Computed values

compound & space group & case & theory & remark & surface energy γ [J/m^2] \\
\hline
NdRh2Ge2 & I4/mmm & (100)-oriented surface, slab thickness = 6.2 Å & PBEsol & - & 1.68 \\
ZrCuSn & P63mc & (11-20) surface, 8.8 Å film & PBEsol & - & 1.59 \\
Ba$_2$InZn & Fm$\bar{3}$m, #225 & (1 1 0) slab, 14.5 Å film & r2SCAN+SOC & - & 0.47 \\
BiCa & P4/mmm, #123 & (1 1 0) slab, 7.9 Å film & r2SCAN & - & 0.51 \\
AuLa$_3$Rh & Cmcm, #63 & (1 0 0) slab, 8.2 Å film & PET-MAD-S 1.6 (machine-learned potential) & - & 0.96 \\
Pt$_4$Si$_3$Sr$_2$ & I$\bar{4}$m2, #119 & (1 0 0) slab, 6.2 Å film & HSE06 & doubtful: it includes the strain energy of another functional's geometry & 1.12 \\
Ga2Sn2Bi & I4/mmm & (100) surface, 7.7 Å film & PET-OMat-S (machine-learned potential) & - & 0.29 \\
Ba2LaRh & P4/nmm & (100) surface, 6.1 Å film & HSE06 & doubtful: it includes the strain energy of another functional's geometry & 0.54 \\
VCu2 & I4/mmm & (001) surface, 11.3 Å film & PBEsol & - & 1.95 \\
Br$_3$CsPd & C2/c, #15 & (1 1 0) slab, 6.3 Å film & LDA (VWN) & doubtful: it includes the strain energy of another functional's geometry & 0.15 \\
NaNiO$_2$ & Pmmn, #59 & (1 0 0) slab, 5.6 Å film & PET-OMat-S (machine-learned potential) & - & 1.56 \\
AgAl3 & P4/nmm & (110) surface, 10.2 Å film & r2SCAN+SOC & doubtful: it includes the strain energy of another functional's geometry & 1.05 \\
BaPtAuBiSb & P21/m & (100) surface, 9.8 Å film & LDA & doubtful: it includes the strain energy of another functional's geometry & 0.80 \\
Mg$_2$N$_3$Ta & C2/m, #12 & (0 1 0) slab, 9.2 Å film & r2SCAN & - & 3.26 \\
CaPZr & P4/nmm, #129 & (1 0 0) slab, 6.2 Å film & r2SCAN & - & 1.29 \\
wolframite-type InO$_4$V & P2/c, #13 & (0 0 1) slab, 4.9 Å film & N12 & doubtful: it includes the strain energy of another functional's geometry & 0.52 \\